Calculated properties

With PBE+D3(BJ), we obtain for TaSSe in P3m1, #156 a cell length a of 3.361 Å and a lattice parameter c of 24.32 Å.
With PBE, we obtain for PtCoSi2 in Pmc2_1, #26 a cell length a of 3.395 Å, a lattice parameter b of 5.961 Å and a lattice parameter c of 5.324 Å.